DFT results

crystal	system	method	remark	result
asymmetric 50.1° grain boundary (2 -3 0)/(-2 8 -7) (Σ39) in L12 Al3Sc	-	LAK + Landauer transport	the same calculation in r2SCAN missed its lab check on pure metals' clean boundaries	specific resistance 1.83 fΩ m²; mean electron reflection probability (incident from the (2 -3 0) grain) 51.1 %; mean electron reflection probability (incident from the (-2 8 -7) grain) 51.0 %; Landauer conductance per area 0.2783 ×10¹⁵ S/m²
reaction CCHO* + O* → CCO* + OH* on the Ru(10-11) surface	-	RPBE//rev-vdW-DF2	-	activation barrier from the separately adsorbed reactants 1.36 eV
β-gallium sesquioxide	pair made of an oxygen interstitial and an oxygen interstitial (O_i–O_i), charge +2, at a 3-fold site of O, C1 symmetry, local vibrational mode: the 2nd highest of 2, shared by the defect's O and O	RPBE at r2SCAN's lattice	its lab check passed, but had no case like this	harmonic wavenumber 884 cm-1
a-InGaZnO (In:Ga:Zn = 1:3:2)	In atom (bonded to 5 O; 1.98 Å from the defect) at an O vacancy (charge +2; the missing O was bonded to 2 In and 2 Zn; nearest metals In at 2.0 Å, In at 2.2 Å, Zn at 2.7 Å, Zn at 3.2 Å and Zn at 3.7 Å)	r2SCAN	such values missed their lab check, which had only other elements; a learned potential made the glass	quadrupole coupling C_Q of ¹¹⁵In -158 MHz; field-gradient asymmetry η 0.69